Simulation summary

methylated amorphous SiO₂ with 2.8 × 10¹⁴ Si-CH₃/cm² and 1.4 × 10¹⁴ OH/cm² (SiOCH model), reaction O-H* + SiH(NMe2)3 → O-SiH(NMe2)2* + HNMe2 (SiH(NMe2)3 = tris(dimethylamino)silane) at a full inhibitor layer of (dimethylamino)trimethylsilane (bound by SiMe3(NMe2) + H* → SiC3H9* + C2H7N; 0.7 per nm²), lateral cell area 1.45 nm², under 10 Pa of gas; transition-state theory on rev-vdW-DF2//r2SCAN+rVV10 (remark: not checked against measurements; one patch of a glass that a learned potential made; the slab may have a lower form; with estimated vibrations); log10 of the rate constant of the reaction from the adsorbed state in s⁻¹ (250 °C): -8.5
amorphous HfO2 with 6.7 OH per nm², tris(methylcyclopentadienyl)yttrium adsorbed on a full inhibitor layer of (dimethylamino)trimethylsilane (bound by SiMe3(NMe2) + H* → SiC3H9* + C2H7N; 2.5 per nm²), 1.19 nm² cell, gas at 10 Pa; transition-state theory on HSE06-D3(BJ)//r2SCAN+rVV10 (remark: not checked against measurements; one patch of a glass that a learned potential made; with estimated vibrations); log10 of the equilibrium fractional coverage by the intact molecule, ignoring reactions (250 °C): -5.5
bare W(110), reaction MoO2Br2 → MoO2Br* + Br* at a full inhibitor layer of bis(dimethylamino)dimethylsilane (bound by SiMe2(NMe2)2 → SiC4H12N* + C2H6N*; 1.3 per nm²), 1.48 nm² cell; optB88-vdW//r2SCAN+rVV10 (remark: not checked against measurements; a lower path may exist; from a constrained structure, not a true saddle; the inhibitors move aside, over an unknown barrier; the top may be a constrained point on the way into the layer); transition-state energy (relative to the separated reactants): -0.56 eV; shift of the transition-state energy by the inhibitor (inhibited less uninhibited surface, each at its best site): 4.41 eV
bare Ru(0001) surface, reaction Hf(NMe2)4 → C8H23HfN4* + H* (by C-H scission; Hf(NMe2)4 = tetrakis(dimethylamido)hafnium) at a full inhibitor layer of CF3C2H4SH (bound by CF3C2H4SH → C3H4SF3* + ½ H2; 5.7 per nm²), less one molecule per cell,, surface cell area 1.57 nm²; rev-vdW-DF2//r2SCAN+rVV10 (remark: not checked against measurements; an unconfirmed saddle; the reference layer relaxed to a lower form); transition-state energy (relative to the separated reactants): 1.57 eV; activation barrier (from the adsorbed state): 2.00 eV; shift of the transition-state energy by the inhibitor (inhibited less uninhibited surface, each at its best site): 4.40 eV